Simulation summary

| formula | space group | system | method | result |
|---|---|---|---|---|
| triclinic Ag4Al7 | P1 | neutral V_{Ag} (site 4 of 4), 33-atom simulation cell | r2SCAN+rVV10 | density of states within about 0.4 eV of the Fermi level 0.316 states/eV per atom |
| rhombohedral Ag4Al3 (11-20) surface | R-3m | film thickness 5.8 Å | SCAN+rVV10 | work function 4.3 eV |